Crystal	Symmetry	Case	Functional	Remark	Result	experimental value
SrAg2As2	P4/nmm, no. 129	(1 0 0)-oriented surface, 11.0 Å film	PBEsol	-	surface energy 0.78 J/m2	-
GaAl3N3P	P3m1, no. 156	neutral N-site vacancy (V_N) (next to 1 Al and 3 Ga), 32-atom cell	r2SCAN	-	density of states within about 0.4 eV of the Fermi level 0.103 states/eV per atom	-
W2S3Se	Cm	sheet, 2 layers	PBE+D3(BJ)	-	cleavage energy 0.59 J/m2	-
MgCdSSe	P3m1	neutral Mg vacancy, 36-atom cell, from the pure elements	LDA	doubtful: it includes the strain energy of another functional's geometry	formation energy 5.53 eV	-
HfZrGe2O8	Pm	-	MACE-MPA-0 (machine-learned potential)	-	shear modulus (Hill average) 44.25 GPa; Young's modulus (Hill average) 114.4 GPa; highest zone-centre vibration of the computed cell 791.6 cm⁻¹; Poisson's ratio (Hill average) 0.292; longitudinal speed of sound in a polycrystal 4.839 km/s; transverse speed of sound in a polycrystal 2.621 km/s	-
ordered Sn0.2Ge0.2Si0.6	Cm, no. 8	Bi at the Sn position (Bi_Sn) (next to 4 Si), 1 in 6	PBEsol	-	lattice constant a 13.30 Å; lattice constant b 4.045 Å; lattice constant c 9.900 Å; mean distance from the doped site to its 4 nearest neighbours 2.687 Å; change in volume per atom 0.660 %	-
Co3Al2GeO8	Imm2	Fe substituting for Co (6-fold site), 1 in 6	PBEsol	-	density of states within about 0.4 eV of the Fermi level 0.432 states/eV per atom; spin polarisation near the Fermi level -15.09 %; net spin moment of the cell 5.208 μB; largest spin moment on one atom 3.180 μB	-
Ag2Cu2Al	R3m, no. 160	(11-20)-oriented surface, 8.4 Å film	PBEsol	-	surface energy 1.23 J/m2	-
W2MoSi6	C222, no. 21	(0 0 1)-oriented surface, 13.3 Å film	PBE	-	work function 4.27 eV	-
Na2Mn3O7	P-1, no. 2	N at the O position (N_O) (site 5 of 7), 1 in 14	PBEsol	-	lattice constant a 6.702 Å; lattice constant b 6.798 Å; lattice constant c 7.506 Å; mean distance from the doped site to its 4 nearest neighbours 1.979 Å; change in volume per atom -0.141 %	-
Mg2BiSb3O12	Cmm2, no. 35	neutral O-site vacancy (V_O) (site 2 of 6), 36-atom cell	r2SCAN	-	computed widest gap near the Fermi level 0.534 eV; computed gap between filled and empty levels 0.534 eV	-
Pd3P2S8	P-3m1, no. 164	Sn at the P position (Sn_P), 1 in 4	PBE	-	computed widest gap near the Fermi level 1.117 eV; computed gap between filled and empty levels 0.000 eV	undoped Pd3P2S8 (P-3m1): optical gap 2.2 eV (approximate value)
Al2CoCu	P4/mmm	-	r2SCAN	-	density of states within about 0.2 eV of the Fermi level 0.452 states/eV per atom; mean Fermi velocity 4.444 10⁵ m/s	-
MgY2C2	P-6m2, no. 187	-	LDA	doubtful	density of states within about 0.2 eV of the Fermi level 0.141 states/eV per atom	-
fluorite-type LuH2	Fm-3m, no. 225	neutral H-site vacancy (V_H), 24-atom cell, H-rich	optB88-vdW	-	formation energy 1.46 eV	-
BiSbTe3	P2/m	-	PBE+D4	doubtful: it includes the strain energy of another functional's geometry	formation energy -0.18 eV/atom	-